Task: estimate the mBJ result for minrecordite ZnCaC2O6.
Answer: mean electron mass 1.58 electron masses

Task: estimate the DFT (PBE) result for Al2NP (Cm).
Answer: mean electron mass 0.25 electron masses

Task: estimate the LAK result for Au3PS4 (Pmn21).
Answer: mean electron mass 0.51 electron masses

Q: What does DFT (PBEsol) give for TiZr2SiO8 (Cmm2) (remark: doubtful)?
A: The mean electron mass is 1.59 electron masses.

Q: What does DFT-LDA give for ordered W0.75Mo0.25Se1.5Te0.5 (Pmm2) (remark: doubtful: the k-points may have missed a band edge, or a crossing of bands)?
A: The mean electron mass is 0.62 electron masses.

Q: What does DFT (PBE) give for rutile GeO2 (P42/mnm)?
A: The mean electron mass is 0.21 electron masses.

Q: What does DFT (PBEsol) give for TaScO4 (P-4m2) (remark: doubtful)?
A: The mean electron mass is 0.65 electron masses.

Task: estimate the r2SCAN meta-GGA result for Pb3HfTi2O9 (P-3m1).
Answer: mean electron mass 0.74 electron masses